Computed values

| crystal | system | method | remark | ionization rate constant Kiz for Maxwellian electrons at Te = 2 eV [m³/s] | ionization rate constant Kiz for Maxwellian electrons at Te = 3 eV [m³/s] | ionization rate constant Kiz for Maxwellian electrons at Te = 5 eV [m³/s] | ionization rate constant Kiz for Maxwellian electrons at Te = 10 eV [m³/s] |
|---|---|---|---|---|---|---|---|
| gaseous GeMe3(OAc) | name: (acetato)trimethylgermane | binary-encounter-Bethe (BEB) theory on Hartree-Fock orbitals with an ωB97M-V threshold | not checked against measurements | 3.5e-16 | 3e-15 | 2.1e-14 | 1.2e-13 |
| gaseous B(vinyl)Cl2 | name: dichloro(vinyl)borane | binary-encounter-Bethe (BEB) theory on Hartree-Fock orbitals with an ωB97M-V threshold | not checked against measurements | 1.8e-16 | 1.8e-15 | 1.4e-14 | 7.9e-14 |